{"formula": "β-Si3N4(0001) with 6.0 NH2 and 6.0 NH per nm²", "case": "Hf atom (bonded to 4 O, and to N of the surface) of intact adsorbed Hf(OiPr)4, coverage 0.67 per nm²", "xc": "r2SCAN ΔSCF on r2SCAN+rVV10 geometries", "remark": "its lab check passed, but had no case like this; its calibration, in a metal, may not carry over; less sure for a transition metal in a compound", "Hf 4f7/2 core-electron binding energy (CEBE) from the adsorbate-free substrate's vacuum level on a scale anchored to one measured line [eV]": 20.06}
{"formula": "monoclinic (P21/c) Hf0.25Zr0.75O2 with uncompensated vacancies on 3.12% of the O sites", "case": "stress-free, one quasi-random Zr24Hf8O62 cell", "xc": "DFT (PBEsol)", "remark": "not checked against measurements", "εr^S (static, mean)": 20.5, "ε∞ (mean)": 5.98, "smallest eigenvalue of the static εr tensor at zero strain change": 16.6, "intermediate principal low-frequency dielectric constant at constant strain, ionic plus electronic": 21.4, "largest principal static dielectric constant at fixed strain": 23.4}
{"formula": "(101) surface of α-cristobalite SiO₂ with 4.9 Q³ silanols/nm²", "case": "band of the Si-O stretch of OH bonded to Si (mixed with the bend of OH bonded to Si; one mode per cell) at the reacting site after the step Hf-O-H* + SiH3(NiPr2) → Hf-O-SiH3* + HNiPr2 (earlier: HfCl4 binds at O-H and loses Cl as HCl, then H2O replaces the grafted group's Cl with OH, releasing HCl (three times)), 1.6 nm² cell", "xc": "DFT (PBEsol)", "remark": "not checked against measurements; the product may have lower forms; rough, from few k-points", "IIR per cell (in-plane, x + y) [km/mol]": 13}
{"formula": "cubic C", "sg": "Fd3̄m, no. 227", "case": "cleavage through a sheet of interstitial H in the (111) plane, 18.24 H per nm² or 1 per primitive cell of the plane, neutral cell, cut between atomic planes 1.54 Å apart, with H in the crystal before cleaving", "xc": "r2SCAN meta-GGA", "remark": "the guests by themselves already part the crystal", "Bader charge on H [e]": 0.02, "nearest H–C separation [Å]": 1.103, "H magnetic moment [μ_B]": 0.00, "elongation along the sheet normal [Å]": 2.24}
{"formula": "gaseous SiH2(NHtBu)2", "case": "name: bis(tert-butylamino)silane (BTBAS)", "xc": "ωB97M-V without VV10//ωB97X-D3(BJ)", "magnitude of the dipole moment [D]": 1.25}
{"formula": "CH₃NC(CH₃)N* dissociation into CH₃CNCH₃* + N* on ScSi(010) (Sc/Si termination, c < a < b setting)", "xc": "RPBE//rev-vdW-DF2", "remark": "not checked against measurements; the program warned about an electronic state", "reaction energy E_rxn, non-interacting separate adsorbates [eV]": 0.85}
{"formula": "amorphous 1:2:1 indium-gallium-zinc oxide", "case": "O atom (neighbours Zn at 1.91 Å (which has 4 O), Ga at 1.94 Å (4 O), Zn at 2.14 Å (5 O), In at 2.15 Å (6 O); 3.27 Å from the defect) at an O vacancy holding two H (charge +1; as H2; the missing O was bonded to 1 In, 1 Ga and 1 Zn; nearest metals Ga at 2.0 Å, Zn at 2.0 Å, In at 2.9 Å, Ga at 3.1 Å and Ga at 3.2 Å)", "xc": "r2SCAN meta-GGA", "remark": "not checked against measurements; a learned potential made the glass; this form is never the stable one in HSE06", "Fermi contact coupling A_iso of ¹⁷O [MHz]": -28.0, "¹⁷O HFC tensor principal value of least magnitude [MHz]": -20.0, "intermediate-magnitude ¹⁷O A-tensor principal component [MHz]": -20.1, "largest-magnitude principal value of the ¹⁷O hyperfine tensor [MHz]": -44.0}
{"formula": "dissociative electron ionisation of isolated LaCl₃(AsH₃) (products: LaCl₃, AsH₃⁺, 2 e⁻)", "xc": "r2SCAN-D4//ωB97X-D3(BJ)", "remark": "not checked against measurements", "reaction threshold energy from thermochemistry at 0 K [eV]": 10.26}